DFT results

Crystal  Case  Method  Remark  Result
amorphous SiO2 surface with an OH density of 4.1 nm⁻²  reaction Mo(CO)6 → Mo(CO)5* + CO at a full inhibitor layer of CF3COOH (bound by CF3COOH + OH* → C2O2F3* + H2O; 3.4 per nm²), 1.45 nm² cell  r²SCAN+rVV10  not checked against measurements; an unconfirmed saddle; one patch of a glass that a learned potential made; the slab has a lower form  ETS − E(separated reactants) 1.07 eV; surface reaction barrier starting from the adsorbed state 1.69 eV; change in transition-state energy on inhibition, inhibited minus uninhibited, most favourable site on each surface 0.70 eV
amorphous Al2O3 surface with an OH density of 7.2 nm⁻²  reaction O-[C2H5]* + MoO2Cl2 → O-MoOCl2(O[C2H5])* at a full inhibitor layer of iodoethane (bound by EtI + H* → C2H5* + HI; 4.5 per nm²), less one molecule per cell,, 1.11 nm² cell  rev-vdW-DF2//r²SCAN+rVV10  not checked against measurements; one patch of a glass that a learned potential made; the slab has a lower form  ETS − E(separated reactants) 1.57 eV; surface reaction barrier starting from the adsorbed state 2.41 eV; reaction energy with the products still adsorbed, referenced to the separated reactants -0.67 eV
Cu native-oxide surrogate, Cu2O(100) with 5.6 bridging OH per square nanometer  reaction [C2H5O]* + Ru(tmm)(CO)3 → [C2H5O]Ru(tmm)(CO)2* + CO (Ru(tmm)(CO)3 = tricarbonyl(trimethylenemethane)ruthenium) at a full inhibitor layer of ethanol (bound by EtOH + OH* → C2H5O* + H2O; 5.6 per nm²), 1.43 nm² cell  r²SCAN+rVV10  not checked against measurements; from a constrained structure, not a true saddle  ETS − E(separated reactants) 3.44 eV; surface reaction barrier starting from the adsorbed state 3.84 eV
bare Ru(0001)  reaction Hf(NMe2)4 → C8H23HfN4* + H* (by C-H scission; Hf(NMe2)4 = tetrakis(dimethylamido)hafnium) at a full inhibitor layer of 1,2,4-triazole (bound by triazole → C2H3N3*; 3.8 per nm²), 1.57 nm² cell  optB88-vdW//r²SCAN+rVV10  not checked against measurements  ETS − E(separated reactants) -0.38 eV; surface reaction barrier starting from the adsorbed state 0.66 eV; change in transition-state energy on inhibition, inhibited minus uninhibited, most favourable site on each surface 2.34 eV; reaction energy with the products still adsorbed, referenced to the separated reactants -0.60 eV
bare W(110)  reaction [S]* + HfCp(NMe2)3 → NMe2* + [S]Hf(C5H5)(NMe2)2* (HfCp(NMe2)3 = (cyclopentadienyl)tris(dimethylamido)hafnium) at a full inhibitor layer of butanethiol (bound by BuSH → C4H9* + S* + ½ H2; 2.7 per nm²), 1.48 nm² cell  rev-vdW-DF2//r²SCAN+rVV10  not checked against measurements; from a constrained structure, not a true saddle  ETS − E(separated reactants) 1.38 eV; surface reaction barrier starting from the adsorbed state 2.19 eV
amorphous HfO2 surface with an OH density of 6.7 nm⁻²  reaction O-H* + HfCp2Me2 → O-Hf(C5H5)2Me* + CH4 (HfCp2Me2 = bis(cyclopentadienyl)dimethylhafnium) at a full inhibitor layer of acetylacetone (enol) (bound by Hacac + OH* → C5H7O2* + H2O; 3.3 per nm²), 1.19 nm² cell  optB88-vdW//r²SCAN+rVV10  not checked against measurements; a surface atom is drawn up, over an unknown barrier; an unconfirmed saddle; one patch of a glass that a learned potential made  ETS − E(separated reactants) 1.30 eV; surface reaction barrier starting from the adsorbed state 2.14 eV; change in transition-state energy on inhibition, inhibited minus uninhibited, most favourable site on each surface 1.76 eV
amorphous Si3N4 with 4.3 NH2 and 4.3 NH per nm², carrying the product of N-H* + Ru(EtCp)2 → N-Ru(EtCp)* + EtCpH  reaction Ru(EtCp)* + H2 → RuH(EtCp)* + H* (with that H on an atom that held the fragment), 1.16 nm² cell  rev-vdW-DF2//r²SCAN+rVV10  not checked against measurements; its edge-sharing tetrahedra may be unusually reactive; one patch of a glass that a learned potential made; the precursor's own reaction is doubtful; the reference surface relaxed to a lower form; the slab has a lower form  ETS − E(separated reactants) 0.34 eV; reaction energy with the products still adsorbed, referenced to the separated reactants -0.38 eV